crystal  space group  system  theory  remark  result
decomposition of SiH₃Cl* to SiH₃* + Cl* over Co/Si-terminated CoSi(100) in the presence of coadsorbed CO (3.4 nm⁻²)  -  1.17 nm² of surface per periodic cell  RPBE//rev-vdW-DF2  not checked against measurements; it may split as it lands  Δ_rE for separately adsorbed species -0.06 eV
antiferrodistortive O₃SrTi  -  pair made of sodium on the strontium site and sodium on the strontium site (Na_Sr–Na_Sr), charge -1, spin 1/2, about C1 symmetry, nucleus: Na with 11 O at 2.60 to 2.97 Å, part of the defect, 6.19 Å from the atom with the most spin  HSE06  this charge is never the stable one; some of the distortion may be the host's own; the isotropic part lacks core polarization  a_iso(²³Na) 0.00 MHz; anisotropic ²³Na hyperfine constant b (A∥ = a + 2b) 0.08 MHz
uncoated rutile-phase SnO₂(110)  -  ordered monolayer of the thiol C10H5F17S (R-SH → RS* + H*, R = 1H,1H,2H,2H-perfluorodecyl, H* on a surface anion), coverage 3.11 molecules nm⁻², 2 per surface cell  optB88-vdW on rev-vdW-DF2 geometries  this kind of calculation missed its lab check; sensitive to the slab's thickness; such changes were mostly too negative  ΔΦ (vacuum level shift, no band bending) -0.22 eV
homogeneous gas reaction W(CH₃)₆ + OH → W(CH₂)(CH₃)₅ + H₂O (abstraction route)  -  -  transition-state theory with Eckart tunneling on PW6B95-D3(BJ)//ωB97X-D3(BJ)  not checked against measurements; overstated, as the saddle lies below the reactants  log10 of the high-pressure-limit rate constant (cm³ molecule⁻¹ s⁻¹) at 100 °C -10.5; log10 of the high-pressure-limit rate constant (cm³ molecule⁻¹ s⁻¹) at 200 °C -11.0; log10 of the high-pressure-limit rate constant (cm³ molecule⁻¹ s⁻¹) at 300 °C -11.2; log10 of the high-pressure-limit rate constant (cm³ molecule⁻¹ s⁻¹) at 400 °C -11.4
monoclinic Ga₂O₃  -  lithium on the gallium site (Li_Ga), charge -1, spin 1/2, on the Ga site with 4 O at a mean 1.84 Å, about Cs symmetry, nucleus: Ga with 6 O at 1.93 to 2.10 Å, 2.01 Å from the atom with the most spin, mean of 2 alike  DD-PBE0 on HSE06 geometries  the isotropic part lacks core polarization  gallium-69 contact hyperfine constant -67.0 MHz; dipolar hyperfine coupling T(⁶⁹Ga) (A∥ = A_iso + 2T) -0.93 MHz
a-GaZnO (Ga:Zn = 1:2)  -  O atom (neighbours Ga at 1.87 Å (which has 4 O), Zn at 1.97 Å (4 O), Zn at 2.03 Å (4 O), Zn at 2.43 Å (5 O); 2.29 Å from the defect) at an O vacancy (charge +2; the missing O was bonded to 1 Ga and 2 Zn; nearest metals Zn at 2.0 Å, Ga at 2.0 Å, Zn at 2.2 Å, Ga at 3.2 Å and Zn at 3.2 Å), 1 eV broadening applied, energy calibrant: measured ZnO peak  r2SCAN with half a core hole  not checked against measurements; a learned potential made the glass; includes a lasting rearrangement of the glass  O K-edge XAS peak cross-section (1st of 2 peaks) 1.19 Mb; oxygen K-edge photoabsorption cross section at peak 2 of 2 0.99 Mb
antiparallel bilayer of boron phosphide in Ab Ba stacking  -  stacking written from the bottom layer up, anion sites capitalized  LDA  not checked against measurements  valence-band maximum (VBM) vs. vacuum above the slab -5.293 eV; conduction band edge with respect to the vacuum level above the slab -4.509 eV
rutile (O₂Ti)  -  cerium on the titanium site (Ce_Ti)  r²SCAN  this charge state isn't settled  Bader charge on Ce for defect charge state q = +2 2.40 e
C  Fd3̄m  substitutional scandium (Sc_C), charge 0, spin 1/2, about Cs symmetry, nucleus: C with 4 C at 1.51 to 1.55 Å, 2.2 Å from the atom with the most spin, mean of 2 alike  DD-PBE0 on HSE06 geometries  -  A_iso(¹³C) 11.6 MHz; b(¹³C) (where A∥ = a + 2b) 2.20 MHz; Voronoi spin population of the atom 0.015 electrons
antipolar orthorhombic (Pbca) Hf0.75Zr0.25O2 with Mg on 3.12% of the cation sites and compensating vacancies on 1.56% of the O sites  -  stress-free, one quasi-random Hf23Zr8MgO63 cell  r²SCAN  not checked against measurements  ΔE relative to the polar Pca2_1 phase -14.3 meV per formula unit
GaN, layered hexagonal, buckling suppressed by constraint, cation-site dopants Be (12.5%) and Si (12.5%)  -  0 GPa, Ga₃₆Be₆Si₆N₄₈ quasirandom supercell, single configuration  HSE06 on r2SCAN+rVV10 geometries  not checked against measurements  valence band offset relative to the wurtzite phase (anion-aligned) 0.45 eV; ΔE_c relative to wurtzite (anion-aligned) -0.09 eV
MoF₅ + HCOOH → Mo(HCOO)F₄ + HF (gas-phase protonolysis)  -  -  r2SCAN-D4//ωB97X-D3(BJ)  the same calculation in ωB97M-V missed its lab check on transition metals' reaction enthalpies  molar reaction enthalpy Δ_rH at T = 298 K -23.2 kJ/mol
a-GaZnO (Ga:Zn = 1:5)  -  O atom (neighbours Zn at 1.98 Å (which has 4 O), Zn at 2.02 Å (4 O), Zn at 2.10 Å (3 O), Zn at 2.16 Å (4 O), Zn at 2.30 Å (4 O); 2.86 Å from the defect) at an O vacancy (charge 0; the missing O was bonded to 4 Zn; nearest metals Zn at 1.5 Å, Zn at 1.5 Å, Zn at 1.9 Å, Zn at 2.4 Å and Zn at 3.4 Å)  r2SCAN with half a core hole  such values missed their lab check; a learned potential made the glass  shift in the O K-edge absorption threshold with respect to the same atom without the defect -0.78 eV; centre-of-gravity shift of the O K-edge absorption spectrum with respect to the same atom in the defect-free cell -0.15 eV
zinc-blende ZnSe  F-43m  vacancy of Se, in its lowest form at each charge  r²SCAN  not checked against measurements  P_min (q = 0), lowest principal value of the elastic dipole tensor P_ij (P > 0 for expansion) -12.9 eV; intermediate eigenvalue of the elastic dipole tensor in charge state 0 (positive for lattice expansion) -12.9 eV; highest principal component of the elastic dipole tensor, P_max (charge state 0, positive for expansion of the host) -4.8 eV
zircon-type O₄SiZr  -  oxygen–silicon divacancy (V_O–V_Si), charge -1, spin 1/2, about C1 symmetry, nucleus: O with 1 Si at 1.62 Å and 2 Zr at 2.27 to 2.28 Å, 2.23 Å from the atom with the most spin  r2SCAN on HSE06 geometries  this charge is never the stable one  ¹⁷O NQCC -3.81 MHz; Voronoi spin population of the atom 0.088 electrons
freestanding Hf₀.₅Zr₀.₅O₂ membrane with (100) faces and 6 cation layers, derived from the antipolar orthorhombic Pbca polymorph  -  top and bottom each with 2 NH instead of O per 27 Å² cell, alternating atomic layers of Hf and Zr, (hkl) in the 10.0 × 5.2 × 5.1 Å setting  r2SCAN+rVV10  not checked against measurements; the bare film is only metastable  reaction energy relative to the bare film per O replaced by NH, with NH₃ consumed and H₂O released (negative if favorable) 0.906 eV